At the HSE06+D3 level, a sheet of CaHI [P4/nmm] (1 layer) shows a theoretical band gap of 4.87 eV.
At the DFT-PBEsol level, a neutral H interstitial in La3GaO [P4/mmm, tetragonal] (relative to the pure elements, supercell of 25 atoms) shows a formation energy of -0.52 eV.
At the DFT-HSE06 level, the (110) surface of Hf3SiN [Cmcm] (6.4 Å film) shows a density of states N(E) averaged over approximately EF ± 0.2 eV of 0.436 states/eV per atom.
At the DFT-r2SCAN level, a neutral H interstitial in Ca2Pt3Zn [R-3m, rhombohedral] (24-atom supercell) shows a density of states N(E) averaged over approximately EF ± 0.4 eV of 0.323 states/eV per atom.